[optB88-vdW//rev-vdW-DF2] CN* → C* + N* on C-precovered Rh(111) (4.0 C atoms/nm²), slab cell with a surface area of 1.01 nm² (remark: the same calculation in rev-vdW-DF2 missed its lab check on clean surfaces' barriers; the layer rearranges into a higher form than its reference, and a lower one may exist): forward activation barrier from the adsorbed reactant = 1.91 eV